DFT results

crystal; symmetry; theory; remark; result
Y6ZnIn2; P-62m; r²SCAN; -; magnetic moment per atom 0.5 μ_B/atom
Sr2In3Ga5; P-4m2, no. 115; r²SCAN; -; "reflectance trough wavelength 520 nm; reflectivity at the dip 57 %"
C18H14ClNO3; P21, no. 4; r2SCAN+rVV10; -; electron effective mass 31.00 mₑ
Cu3Ag; C2/m; r²SCAN; -; density of states at the Fermi level 0.28 per eV per atom
Sc2GaSn3; I41/amd, no. 141; r²SCAN; -; "imaginary part of the dielectric constant due to interband transitions at 0.5 eV 80; imaginary part of the dielectric constant due to interband transitions at 0.75 eV 61; imaginary part of the dielectric constant due to interband transitions at 1 eV 59; imaginary part of the dielectric constant due to interband transitions at 1.25 eV 37; imaginary part of the dielectric constant due to interband transitions at 1.5 eV 27; imaginary part of the dielectric constant due to interband transitions at 2 eV 21"
MgRu2O6; P321, no. 150; r²SCAN; -; "resistivity–mean free path product along the worst axis 341 ×10⁻¹⁶ Ω m²; charge-current spin polarization Pj 30 %"
CaW2B6; Immm, no. 71; r²SCAN; -; "average volume of calcium atoms by Bader partitioning 12.0 Å3; average volume of tungsten atoms by Bader partitioning 13.2 Å3; average volume of boron atoms by Bader partitioning 9.2 Å3"
Li4RuIrO6; C2; r²SCAN; -; electron effective mass 3.90 mₑ
VPdPt; Imm2; r²SCAN; -; magnetic moment per atom 0.0 μ_B/atom
KPb2LaSe4; P2/m, no. 10; r2SCAN shifted to the HSE06 gap with spin–orbit coupling; -; "refractive index extrapolated to infinite wavelength 2.97; high-frequency relative permittivity 8.84; refractive index at 589 nm 3.55; Δn(λ → ∞) 0.162; Δn(589 nm) 0.489; E_onset (direct absorption, α = 1/μm) 1.72 eV"
RbNiVO4; R-3, no. 148; r2SCAN+U shifted to the HSE06 gap; -; "refractive index extrapolated to infinite wavelength 1.90; high-frequency relative permittivity 3.61; refractive index at 589 nm 1.95; Δn(λ → ∞) 0.008; Δn(589 nm) 0.003; V-number 23"
PdCu2Zn; P4/mmm, no. 123; r²SCAN; -; "450 nm reflectance 60 %; 550 nm reflectance 65 %; 633 nm reflectance 71 %; 650 nm reflectance 71 %"
Tl2ErYSe4; P2/m, no. 10; HSE; 4f levels left out; "computed Eg^dir 1.85 eV; computed fundamental gap including spin–orbit effects 1.53 eV; computed smallest direct gap including spin–orbit coupling (SOC) 1.80 eV"
Ag2(NO3)Cl; Pnma, no. 62; r²SCAN; -; electron effective mass 1.40 mₑ
SrHfN2; P4/nmm, no. 129; r²SCAN; -; electron eff. mass (ab plane) 0.24 mₑ
BaAcAlS4; P21/m, no. 11; r2SCAN+rVV10 shifted to the HSE06 gap; -; "refractive index along the b axis at 589 nm 2.29; principal refractive index at 589 nm (42° from a) 2.30; n(589 nm) at 24° from c 2.34"